Mn2Cu3Sr4O4Se4 (No. 72) | r2SCAN meta-GGA | B0: 84 GPa
In2F3 (indium fluoride) (No. 12) | r2SCAN meta-GGA | B0: 37 GPa
intermetallic Mn7Pd9 (No. 139) | r2SCAN meta-GGA | B0: 146 GPa
intermetallic Ca3YZn4 (No. 38) | r2SCAN meta-GGA | B0: 40 GPa
MnCo2In4 (P4/mmm) | r2SCAN meta-GGA | B0: 83 GPa
CuBe2GaSe4 (copper beryllium gallium selenide) (No. 121) | r2SCAN meta-GGA | B0: 75 GPa
Sc11Se12 (scandium selenide) (No. 65) | r2SCAN meta-GGA | B0: 80 GPa
Ba3Ga3As (barium gallium arsenide) (No. 44) | r2SCAN meta-GGA | B0: 34 GPa
InGa2AlO6 (indium gallium aluminum oxide) (No. 2) | r2SCAN meta-GGA | B0: 170 GPa
Sc7Si2Te2 (No. 44) | r2SCAN+rVV10 | B0: 80 GPa
Li3SbO4 (P2/c) | r2SCAN meta-GGA | B0: 98 GPa
VMnP (vanadium manganese phosphide) (No. 62) | r2SCAN meta-GGA | B0: 180 GPa
HfZr4C5 (I4/m) | r2SCAN meta-GGA | B0: 234 GPa
Sc3Ge4 (scandium germanide) (No. 63) | DFT (PBEsol) | B0: 92 GPa
NdO2H2F (No. 11) | r2SCAN+rVV10 | B0: 73 GPa
chalcopyrite InAuTe2 | r2SCAN meta-GGA | B0: 49 GPa
YRu3B2 (yttrium ruthenium boride) (No. 191) | r2SCAN meta-GGA | B0: 236 GPa
Zr2S3 (zirconium sulfide) (No. 12) | r2SCAN meta-GGA | B0: 84 GPa
intermetallic PtSn4 (No. 68) | r2SCAN meta-GGA | B0: 70 GPa
Zr5S7 (P-1) | r2SCAN meta-GGA | B0: 87 GPa
V5P2N (No. 55) | r2SCAN meta-GGA | B0: 235 GPa
intermetallic HfVIr (No. 63) | r2SCAN meta-GGA | B0: 226 GPa
ordered MgTe0.5Se0.5 (No. 160) | r2SCAN meta-GGA | B0: 42 GPa
Cs2MnFe(CN)6 (cesium manganese ferrocyanide) (No. 225) | r2SCAN meta-GGA | B0: 55 GPa
Li4Mn3O8 (lithium manganese oxide) (No. 12) | r2SCAN+U | B0: 115 GPa
Mg3MnS4 (P-43m) | r2SCAN meta-GGA | B0: 60 GPa
Mn3Fe20B6 (manganese iron boride) (No. 225) | r2SCAN meta-GGA | B0: 165 GPa
CaTb2S4 (calcium terbium sulfide) (No. 122) | r2SCAN meta-GGA | B0: 74 GPa
Ge2SeS2 (No. 9) | r2SCAN+rVV10 | B0: 12 GPa
intermetallic PdAu4In2 (No. 65) | r2SCAN meta-GGA | B0: 118 GPa
Mn2Ba2P2O (No. 194) | r2SCAN+rVV10 | B0: 63 GPa
ScBi2S4Cl (No. 12) | r2SCAN+rVV10 | B0: 48 GPa